First-principles data

At the r2SCAN+SOC level, cubic W₆MoSn (Pm3̄) (lattice parameters set to Nb₆MoSn values) (remark: doubtful) shows a density of states within about 0.2 eV of the Fermi level of 0.551 states/eV per atom. According to HSE06, hexagonal YMgAl (P6̄2m) has a density of states within about 0.2 eV of the Fermi level of 0.397 states/eV per atom. At the HSE06 level, Mn2As (P4/nmm) (+1% uniaxial strain along [100]) shows a density of states within about 0.2 eV of the Fermi level of 0.196 states/eV per atom, a spin polarisation near the Fermi level of -17.87 %, a largest spin moment on one atom of 4.451 μB, an energy relative to the unstrained cell of 0.625 meV/atom and a uniaxial stress, positive in tension of 1.084 GPa. Experiment gives unstrained Mn2As (Cu2Sb (C38) type, P4/nmm) an ordered moment of 3.5 μB (for Mn, 298 K, B site, neutron diffraction). At the HSE12s level, tetragonal LaRu₂GeSi (I4mm) (lattice parameters set to LaCo₂GeSi values) shows a density of states within about 0.2 eV of the Fermi level of 0.479 states/eV per atom.